Computed values

We ran r²SCAN + spin-orbit coupling on monoclinic ZrMgNa₂Se₄ in P2/m and found that its valence-band spin splitting is 0.00 meV, its valence-band spin-splitting coefficient α is 0.00 eV Å, its conduction-band spin splitting Δ_c is 0.00 meV and its k-linear conduction-band spin-splitting coefficient is 0.00 eV Å.
We ran r²SCAN + spin-orbit coupling on Na2SrMg(PO4)2 in C2/c and found that its valence-band spin splitting is 0.00 meV, its valence-band spin-splitting coefficient α is 0.00 eV Å, its conduction-band spin splitting Δ_c is 0.00 meV and its k-linear conduction-band spin-splitting coefficient is 0.00 eV Å.
We ran r²SCAN + spin-orbit coupling on triclinic C₈H₉N₅O₂S in P-1 and found that its valence-band spin splitting is 0.00 meV, its valence-band spin-splitting coefficient α is 0.00 eV Å, its conduction-band spin splitting Δ_c is 0.00 meV and its k-linear conduction-band spin-splitting coefficient is 0.00 eV Å.
When monoclinic aluminium phosphate (AlPO₄) in C2 is calculated with r²SCAN + spin-orbit coupling, the valence-band spin splitting is 0.00 meV and the conduction-band spin splitting Δ_c is 0.00 meV.
When monoclinic GaK₃S₃ in C2/m is calculated with r²SCAN + spin-orbit coupling, the valence-band spin splitting is 0.00 meV, the valence-band spin-splitting coefficient α is 0.00 eV Å, the conduction-band spin splitting Δ_c is 0.00 meV and the k-linear conduction-band spin-splitting coefficient is 0.00 eV Å.
When orthorhombic AgLaBaS₃ in Pnma is calculated with r²SCAN + spin-orbit coupling, the valence-band spin splitting is 0.00 meV, the valence-band spin-splitting coefficient α is 0.00 eV Å, the conduction-band spin splitting Δ_c is 0.00 meV and the k-linear conduction-band spin-splitting coefficient is 0.00 eV Å.
When monoclinic Ba₂SiO₂S₂ in P2₁/m is calculated with r²SCAN + spin-orbit coupling, the valence-band spin splitting is 0.00 meV, the valence-band spin-splitting coefficient α is 0.00 eV Å, the conduction-band spin splitting Δ_c is 0.00 meV and the k-linear conduction-band spin-splitting coefficient is 0.00 eV Å.
We ran r²SCAN + spin-orbit coupling on orthorhombic NiSr₃P₂ in Pnma and found that its valence-band spin splitting is 0.00 meV, its valence-band spin-splitting coefficient α is 0.00 eV Å, its conduction-band spin splitting Δ_c is 0.00 meV and its k-linear conduction-band spin-splitting coefficient is 0.00 eV Å.